We ran r2SCAN meta-GGA on cubic Co2ZnGe (Fm-3m, cubic) and found that its theoretical band gap is 0.0 eV.
When an atomically thin sheet of NbAlAs2Br2 (under an in-plane biaxial strain of +1.6%) is calculated with MACE-MPA-0+D3(BJ) (machine-learned potential), the energy relative to the unstrained cell is 1.711 meV/atom and the mean in-plane stress, positive in tension is 0.423 N/m.
We ran DFT (PBEsol) on Fe3Zn4 (C2/m) and found that its density of states within about 0.2 eV of the Fermi level is 0.609 states/eV per atom, its spin polarisation near the Fermi level is -34.12 % and its largest spin moment on one atom is 2.241 μB.
When orthorhombic CoRhRuNb (Pmmm, orthorhombic) (biaxially strained by +1.5% in the (001) plane) is calculated with DFT (PBEsol), the longest distance from Ru to its first shell of neighbours is 2.689 Å and the strain normal to the (001) plane is -1.433 %.
As measured, Ge (Fd-3m) has a bulk modulus of 77.2 GPa (isothermal). When hexagonal-diamond Ge (P63/mmc) is calculated with DFT (PBE), the bulk modulus is 59 GPa.
When monoclinic Ge2Si (C2/m, monoclinic) (at p = 4 GPa) is calculated with DFT (PBE), the longest distance from Si to its first shell of neighbours is 2.397 Å and the change in volume is -4.952 %.
When an atomically thin sheet of ScGe2SbS5 (-2% uniaxial strain along the shortest lattice vector) is calculated with DFT (PBE), the mean distance to the nearest neighbour is 2.550 Å, the height between the outermost atoms is 12.52 Å, the shortest distance from Ge to its first shell of neighbours is 2.524 Å, the longest distance from Ge to its first shell of neighbours is 2.932 Å and the transverse strain in the plane is 2.143 %.
We ran DFT (PBE) on ZnHgS2 (R3m) and found that its hole mass (harmonic mean over directions) is 0.148 m_e.
We ran HSE06 hybrid DFT on orthorhombic TiZr2HfO8 (Pmm2, orthorhombic) and found that its theoretical smallest direct gap is 3.781 eV.
We ran DFT-LDA on tetragonal GeScSbTe4 (I-4m2, tetragonal) (+1.5% strain applied along the [001] axis) and found that its energy relative to the unstrained cell is 2.265 meV/atom and its uniaxial stress, positive in tension is 1.543 GPa.
We ran DFT (PBE) on monoclinic In3Sc4N7 (C2/m, monoclinic) (+2% strain along [010], no Poisson relaxation) and found that its electron effective mass is 0.91 m_e.
When MnFeNi (I4mm) (+1.5% uniaxial strain along [001]) is calculated with DFT (PBE) (remark: not the ground state), the lattice constant a is 2.434 Å, the lattice constant c is 11.30 Å, the density is 8.408 g/cm³, the mean distance to the nearest neighbour is 2.434 Å, the shortest distance from Ni to its first shell of neighbours is 2.434 Å and the longest distance from Ni to its first shell of neighbours is 2.551 Å.